Simulation summary

1. Si(110), with one H on each top Si atom, etch step (*Si)(*SiH)2SiBr + HF(g) → (*Si)(*SiH)SiBrF + *SiH2 (HF breaking the Si-Si chain bond), 1.25 nm² cell: HSE06-D3(BJ)//r²SCAN+rVV10 with a ωB97M-V cluster correction (remark: not checked against measurements) pre-reaction adsorption energy (negative = favorable) -0.21 eV, product energy relative to the separated reactants 0.28 eV
2. α-cristobalite SiO2(101) surface with a single-silanol density of 4.9 nm⁻², reaction O-Hf(NEtMe)3* + NH3 → O-Hf(NH2)(NEtMe)2* + HNEtMe (co-reactant's ligand exchange; following O-H* + Hf(NEtMe)4 → O-Hf(NEtMe)3* + HNEtMe; the grafted Hf is bonded to one O and one OH of the surface), in-plane supercell area 1.63 nm²: ωB97M-V//r²SCAN+rVV10 (remark: not checked against measurements) adsorption energy prior to reaction, negative for binding -0.72 eV, reaction energy from separated reactants to separated products, best site found -0.03 eV